First-principles data

Compound & Space group & System & Method & Cell volume per atom [Å³ per atom] \\
\hline
C$_4$H$_{20}$Cl$_6$Ir$_2$O$_6$ & P$\bar{1}$ & (001) in-plane biaxial strain of +0.8% & SevenNet-0+D3(BJ) (machine-learned potential) & 11.1 \\